Simulation summary

We ran ωB97M-V//ωB97X-D3(BJ) on the gas-phase DEA channel FeCl(CO)₃ + e⁻ → FeCl(CO)₂⁻ + CO (remark: not checked against measurements; the double hybrid and the other functionals disagree; a ground state's spin is unsure; spin-contaminated) and found that its thermochemical threshold energy at 0 K is -1.31 eV.

We ran HSE06 hybrid DFT on a Si atom (bonded to 4 O at 1.59 to 1.61 Å; 6.1 Å into the amorphous SiO2 from the interface) in a stack of SiO₂/Si(001) stack (structure 3) (remark: one small model of the interface) and found that its intrinsic-atomic-orbital (IAO) charge of Si (ground state) is 1.86 e.

We ran PBE0-D3(BJ)//ωB97X-D3(BJ) on the F⁻ + CF₃CCHF channel in DEA to gaseous CF₃CF=CHF (parent molecule: (Z)-1,2,3,3,3-pentafluoropropene) (remark: not checked against measurements) and found that its thermochemical threshold energy at 0 K is 1.90 eV.

We ran ωB97M-V//PBE0-D3(BJ) on the gas-phase reaction BCl2(NEtMe) → BCl2(NHMe) + C2H4 (remark: not checked against measurements) and found that its activation enthalpy at 298 K (one step) is 343.8 kJ/mol, its Gibbs energy of activation at 298 K and 1 bar (one step) is 340 kJ/mol, its Gibbs energy of activation at 500 K and 1 bar (one step) is 338 kJ/mol and its Gibbs energy of activation at 700 K and 1 bar (one step) is 335 kJ/mol.

When an isolated pair of neutral H and Ni atoms (lowest electronic state found) is calculated with scalar-relativistic r2SCAN, the energy of the next electron configuration found above the lowest (0.4 Å apart) is 0.45 eV, the energy of the next electron configuration found above the lowest (0.45 Å apart) is 0.54 eV, the energy of the next electron configuration found above the lowest (0.5 Å apart) is 0.62 eV, the energy of the next electron configuration found above the lowest (0.6 Å apart) is 0.70 eV, the energy of the next electron configuration found above the lowest (0.7 Å apart) is 0.72 eV and the energy of the next electron configuration found above the lowest (0.8 Å apart) is 0.69 eV.

We ran r2SCAN meta-GGA on NTa (space group P6̄m2) (WC-type, uniaxial tension along [0001], other stress components relaxed) (remark: not checked against measurements; in r2SCAN an instability sets in before the peak) and found that its engineering tensile strain at the peak stress is 32.5 %.

When a Si dangling bond (backed by three Si) near the interface of HfO2/SiO2 on Si(001) (model 2) (0.6 Å inside the Si from interface 4, where its bottom (001) surface meets SiO₂) is calculated with TASK (remark: one site in one model; the same calculation in HSE06 failed its lab check), the transition level above valence band of Si (0/-1) is 0.61 eV.

When the reaction Mo(MeCp)(CO)2(NO) → Mo(MeCp)(CO)2* + NO* (Mo(MeCp)(CO)2(NO) = dicarbonyl(methylcyclopentadienyl)(nitrosyl)molybdenum) on bare Cu(111) slab (surface cell area 0.88 nm², p = 10 Pa) is calculated with transition-state theory on r2SCAN+rVV10 (remark: this method missed its lab check on sticking probabilities; a structure isn't fully relaxed), the log10 of the prefactor of the reaction from the adsorbed state in s⁻¹ (250 °C) is 12.5 and the log10 of the rate constant of the reaction from the adsorbed state in s⁻¹ (250 °C) is 8.0.

We ran r2SCAN on HSE06 geometries on a N-on-O substitution in sapphire (Al₂O₃) (charge 0, spin 1/2, about C2 symmetry, nucleus: N with 4 Al at 1.89 to 2.02 Å, part of the defect and with the most spin) (remark: in a test radical the isotropic part was over 25% off the all-electron value) and found that its isotropic ¹⁴N hyperfine coupling a is 43.1 MHz and its axial ¹⁴N hyperfine coupling b (A∥ = a + 2b) is 38.3 MHz.

When AlH* on Al/Rh-terminated RhAl(110) is calculated with optB88-vdW//rev-vdW-DF2 (remark: the same calculation in rev-vdW-DF2 missed its lab check), the formation energy (against Al(s) and H2(g)) is -1.12 eV.

We ran vdW-DF2 on SiH(NMe2)3 adsorbed on Ru(0001), with a quarter layer of O in hcp hollows (2×2) (non-dissociative adsorption, θ = 0.99 nm⁻²) (remark: at best metastable, as a reacted form is lower in r2SCAN+rVV10) and found that its shortest bond from adsorbate H to surface Ru is 1.95 Å.

We ran HSE06-D3(BJ) on r2SCAN+rVV10 geometries on one N2 molecule on free-standing monolayer 1H-MoS2 with one Mo vacancy (remark: r2SCAN+rVV10 missed its lab check on the few such cases measured; one such state, which may not be the lowest) and found that its energy relative to the free gas (chemisorbed) is 2.50 eV.